Calculated properties

* PbGeF₆ in R3̄: HSE06 theoretical bandgap 7.24 eV
* rhombohedral K₂Sn₂O₃: r2SCAN energy relative to competing phases 5 meV atom⁻¹
* potassium pentafluorodistannate(II) in I4/mmm: the Bethe-Salpeter equation (on r2SCAN's bands) Eb^BSE (lowest singlet exciton) 0.705 eV, energy of the first bright exciton relative to the lowest singlet exciton 0.000 meV, total oscillator strength of the lowest bright exciton 9.92 per nm³, oscillator strength f of the lowest-energy bright exciton, maximized over light polarization 14.9 per nm³, exciton singlet–triplet splitting 557.2 meV
* BeB₂S₄ in Pc: r2SCAN (remark: without LO-TO splitting) maximum zone-center phonon frequency (no LO-TO splitting) 734 cm⁻¹
* lead molybdenum oxide in I4₁/amd: r2SCAN magnetization M 0.00 μB/atom
* Ga₂SiO₅ in P2₁/m: r2SCAN static k value 7.7
* CsRbI3 in Cm: r2SCAN+rVV10 smallest principal plasma frequency ħω_p 0.01 eV, solar absorption efficiency of a flat surface 66 %, −ε1/ε2 at 633 nm 0.00, spectral reflectance at 633 nm 36 %
* body-centered tetragonal niobium(IV) oxide in I4₁/a: r2SCAN, of the electrons alone, at long wavelengths index of refraction 3.120, Δn 0.036
* dysprosium orthogallate in P6₃cm: HSE06 (remark: 4f levels left out) theoretical bandgap 4.69 eV
* SnBi in P-3m1: r2SCAN theoretical bandgap 0.00 eV
* NbAlB4 in P6/mmm: r2SCAN magnetization M 0.00 μB/atom
* Cs₃PdClF₄ in Cmcm: r2SCAN+rVV10 cell volume per atom 27.3 Å^3/atom
* disodium metasilicate in Cmc2₁: r2SCAN, static, by perturbation theory static Kurtz–Perry coefficient dKP 0.07 pm/V, static SHG coefficient d for parallel polarizations in the optimal direction 0.15 pm/V
* KCu₂S₂ in Pnma: r2SCAN+rVV10 formation energy -0.67 eV/atom
* TlOCN in Ima2: r2SCAN electron effective mass for density of states calculations 0.98 m_0, lightest principal electron mass 0.47 m_0, m*e along the heaviest axis 0.71 m_0, energy separation to the next conduction band at the CBM 0.63 eV, hole DOS mass 0.81 m_0, mh* along the lightest direction 0.62 m_0
* K₂OSeCl₄ in P4mm: HSE06 theoretical bandgap 3.63 eV
* rock salt yttrium(III) nitride in Fm3̄m, carriers: holes, per-atom: 0.1: r2SCAN r2SCAN superconducting transition temperature at a doping of 0.1 holes per atom 0.0 K, anisotropic Tc at a doping of 0.1 holes per atom (r2SCAN) 0.0 K, electron-phonon coupling strength calculated with r2SCAN at a hole concentration of 0.1 per atom 0.26, Allen–Dynes log-average phonon frequency (0.1 holes/atom, r2SCAN) 35.0 meV
* BaMn₂N₂ in I4/mmm: r2SCAN site magnetic moment (max.) 3.28 Bohr magnetons, saturation magnetisation μ_0M_s 0.00 T, energy advantage of parallel spin alignment over the best alternative arrangement -670 meV per magnetic atom
* rhombohedral caesium lead fluoride: DD-RSH-CAM with spin-orbit coupling theoretical bandgap 5.75 eV
* SrPtIn in Pnma: r2SCAN, for the best-conducting or the mean polarisation (remark: above a zero of ε1 at 6.49 eV that is too damped to count) lowest plasmon energy ħω_p (highest-conductivity or averaged polarization) 11.51 eV
* RbVTeO₆ in C2: r2SCAN theoretical smallest direct gap 1.62 eV
* ScSn₃ in Cmcm: PBEsol formation energy -0.41 eV/atom
* caesium tin bromide in I4/mcm: r2SCAN+rVV10 magnetization M 0.00 μB/atom
* NiHgIn₄ in Cmmm: r2SCAN cell volume per atom 23.1 Å^3/atom